First-principles data

FeCoNiPt (Pmm2), (1,1) superlattice / PET-OMat-S (machine-learned potential) / bulk modulus K 139 GPa
Rb2SrCaAsP (Pmm2), (1,1) superlattice / DFT-r2SCAN / bulk modulus K 22 GPa
Ca4AgAuN2 (Amm2), 1 + 1 superlattice / PET-OMAD-S (machine-learned potential) / bulk modulus K 56 GPa
HfPtCo2Ni2 (Imm2), (1,1) superlattice / SevenNet-0 (machine-learned potential) / bulk modulus K 189 GPa